La2ZnN2 [I4/mmm] by hybrid DFT (HSE06) → computed band gap 0.00 eV
C$_{12}$H$_{13}$N$_{3}$O$_{4}$S [P$\bar{1}$] by hybrid DFT (HSE06) → computed band gap 2.07 eV
Zn$_{3}$Ni$_{12}$Fe [P4/mmm] by DFT (r2SCAN) → computed band gap 0.00 eV
RhF3 [C2/c] by hybrid DFT (HSE06) → computed band gap 2.36 eV
Ga$_{4}$IrNi$_{3}$Y$_{2}$ [P$\bar{4}$m2] by DFT (r2SCAN) → computed band gap 0.00 eV
V$_{2}$CS$_{2}$ [R$\bar{3}$m] by hybrid DFT (HSE06) → computed band gap 0.00 eV
KLaPuBr6 [P-31c] by r2SCAN+U → computed band gap 0.68 eV
AgPd$_{14}$Rh [Amm2] by hybrid DFT (HSE06) → computed band gap 0.00 eV
Ag$_{2}$Rb$_{3}$CsAs$_{2}$ [Pm] by hybrid DFT (HSE06) → computed band gap 1.66 eV
Rb3Np2S7 [Cmmm] by hybrid DFT (HSE06) → computed band gap 0.00 eV
C$_{10}$H$_{10}$Br$_{4}$I$_{2}$N$_{2}$O$_{2}$U [P$\bar{1}$] by hybrid DFT (HSE06) → computed band gap 3.51 eV
AgPdS$_{2}$O$_{8}$ [P$\bar{1}$] by hybrid DFT (HSE06) → computed band gap 2.21 eV
Ga$_{2}$MnMgO$_{6}$ [R3] by hybrid DFT (HSE06) → computed band gap 4.12 eV
BaSrCdAsP [Cmc21] by hybrid DFT (HSE06) → computed band gap 1.45 eV
PbPt$_{2}$Li$_{4}$Ge [P$\bar{4}$m2] by hybrid DFT (HSE06) → computed band gap 0.00 eV
InBeLa$_{3}$S$_{7}$ [P6$_{3}$] by hybrid DFT (HSE06) → computed band gap 2.58 eV
Cs$_{3}$Sm(PO$_{4}$)$_{2}$ [#164] by hybrid DFT (HSE06) (remark: 4f levels left out) → computed band gap 6.44 eV
PtLaSi [I4$_{1}$md] by DFT (r2SCAN) → computed band gap 0.00 eV; vs experiment: band gap = 0 eV (tI12, a metal, no gap)
Cu$_{2}$SSeTeZr [C2/m, monoclinic] by hybrid DFT (HSE06) → computed band gap 0.56 eV
Pt$_{2}$Pd$_{6}$Ni [C2/m] by hybrid DFT (HSE06) → computed band gap 0.00 eV
SnPdSe$_{4}$ [C2/m] by hybrid DFT (HSE06) → computed band gap 0.38 eV
PdTaSe$_{5}$ [Cmcm] by hybrid DFT (HSE06) → computed band gap 0.00 eV
ZrPu$_{3}$K$_{4}$O$_{12}$ [Im$\bar{3}$m] by hybrid DFT (HSE06) → computed band gap 2.41 eV
K$_{2}$NaV$_{5}$O$_{14}$·5H$_{2}$O [P$\bar{1}$] by hybrid DFT (HSE06) → computed band gap 3.74 eV
RhRb$_{3}$O$_{3}$ [Cmcm] by hybrid DFT (HSE06) → computed band gap 2.55 eV
C$_{8}$H$_{8}$N$_{2}$O$_{4}$S$_{2}$ [P2$_{1}$/c] by hybrid DFT (HSE06) → computed band gap 3.95 eV
Zn$_{2}$Ni$_{6}$B [Fm$\bar{3}$m] by DFT (r2SCAN) → computed band gap 0.00 eV
ZnLaBa$_{2}$Se$_{5}$ [Cmc2$_{1}$] by hybrid DFT (HSE06) → computed band gap 0.92 eV
In$_{4}$CoSc$_{5}$ [P4/mmm] by DFT (r2SCAN) → computed band gap 0.00 eV
C$_{16}$H$_{18}$Se$_{2}$ [P$\bar{1}$] by hybrid DFT (HSE06) → computed band gap 3.67 eV
ScKO$_{2}$ [R$\bar{3}$m] by hybrid DFT (HSE06) → computed band gap 5.36 eV
CrCdCs$_{2}$Cl$_{6}$ [I4/mmm] by r2SCAN+U+rVV10 → computed band gap 0.80 eV